First-principles data

tetragonal PdNiCuSi in I-4m2 by MACE-MPA-0 (machine-learned potential) -> lowest optical phonon at the zone centre (negative if imaginary) 91.05 cm⁻¹
tetragonal BeTlAlSe4 in I-4 by DFT (r2SCAN) -> lowest optical phonon at the zone centre (negative if imaginary) 64.67 cm⁻¹
Nb3MoS8 in R3m by r2SCAN+D3(BJ) -> density of states within about 0.4 eV of the Fermi level 0.591 states/eV per atom
rhombohedral SrCaO2 in R-3m by r2SCANh -> theoretical band gap 4.7 eV
tetragonal LiRb2TeF in P4/mmm by N12-SX -> theoretical band gap 1.6 eV
tetragonal Al2BP2As in I-4m2, uniaxial [100] strain of -1% by PET-OMat-S (machine-learned potential) -> volume 18 Å³/atom
tetragonal AgGaTe2 (silver gallium telluride) in I-42d, under biaxial strain of -1.5% in the (110) plane by DFT (r2SCAN) -> energy relative to the unstrained cell 3.377 meV/atom, mean in-plane stress, positive in tension -1.178 GPa
monoclinic NaLi3B2F10 in C2/m, under biaxial strain of +1% in the (001) plane by evGW0@r2SCAN -> theoretical smallest direct gap 12.65 eV
trigonal MgAs2O6 in P-31m, ε = -2.4% along [11-20], all other strain components zero by DD-r2SCANH -> theoretical band gap 7.5 eV
tetragonal CuPdAs in P4/nmm by hybrid DFT (HSE06) (remark: doubtful: the cell is unstable against strain in DFT) -> elastic constant C11 155.1 GPa, elastic constant C12 138.2 GPa, elastic constant C13 101.0 GPa, elastic constant C33 217.7 GPa, elastic constant C44 -28.40 GPa
rhombohedral Na2TlPBr6 in R-3 by MACE-MPA-0 (machine-learned potential) -> bulk modulus 11 GPa
RbK2ScCl6 in R-3, +0.5% uniaxial strain along [11-20] by DFT-PBEsol -> energy relative to the unstrained cell 0.044 meV/atom, uniaxial stress, positive in tension 0.091 GPa
orthorhombic In3Al2P4Sb in Imm2, lattice fixed to that of In3Al2As4Sb by DFT (r2SCAN) -> lowest optical phonon at the zone centre (negative if imaginary) 47.91 cm⁻¹
monoclinic Hf2SnTe3H6 in Cm by TM -> density of states within about 0.4 eV of the Fermi level 0.326 states/eV per atom
triclinic Ag2CuAsO4 in P1 by DFT-PBEsol -> formation energy -0.6 eV/atom
hexagonal Mg3RuNi2In3 in P-62m by DFT (r2SCAN) -> density 6.856 g/cm³, mean distance to the nearest neighbour 2.722 Å, lattice constant a 7.518 Å, lattice constant c 3.146 Å, mean distance from the Ru site to its 11 nearest neighbours 2.785 Å